Ge1 In1 Sb1 Se1 [P3m1, #156]
functional: LDA
remark: doubtful: it relaxed to a cell whose proportions differ from the given one's by over 8%
heat of formation: -0.17 eV atom⁻¹